DFT results

Crystal & Case & Theory & Remark & Result \\
\hline
gaseous quartet Rh(CH3)F5 & - & ωB97X-D3(BJ) & a species has a lower, rearranged form; a species is a high-lying quartet, not what would really form & electric dipole moment 4.80 D \\
the gas-phase dissociative ionization e⁻ + CFBr2I → CFBr2⁺ + I + 2 e⁻ & - & B2GP-PLYP-D3(BJ)//ωB97X-D3(BJ) & this method's mean absolute error is over its lab check's limit & thermochemical threshold E$_{th}$(0 K) 9.81 eV \\
amorphous 5:1:3 indium-gallium-zinc oxide & O atom (bonded to 2 In and 2 Zn at 1.95 to 2.19 Å) (the higher in coupling of 2 such), undefected host, quenched structure no. 2 & LAK on r2SCAN geometries & such values missed their lab check; a learned potential made the glass & C_Q (e²qQ/h) of ¹⁷O -1.07 MHz \\
α-cristobalite SiO$_2$(101) with a single-silanol density of 4.9 nm⁻² & band of the bend of OH bonded to Si (mixed with the bend of CH bonded to two C and Hf; the higher in wavenumber of 2 such; one mode per cell) at the reacting site after the step O-H* + Hf(MeCp)2Me(OMe) → O-Hf(MeCp)2(OMe)* + CH4, supercell cross-section 1.6 nm² & r2SCAN+rVV10 & not checked against measurements; the product may have lower forms & IR intensity per cell with the field normal to the surface 120 km/mol \\